DFT results

M-phase (P21/c) Hf$_{0.5}$Zr$_{0.5}$O$_{2}$ (100) film with 6 layers of metal ions and vacuum on both sides, Hf and Zr in alternate planes, bare by HSE06 on r2SCAN+rVV10 geometries (remark: not checked against measurements; the k-mesh can miss a band edge) => electron affinity E$_{vac}$ − E$_{C}$ (bulk E$_{C}$, avg. of both faces) 3.21 eV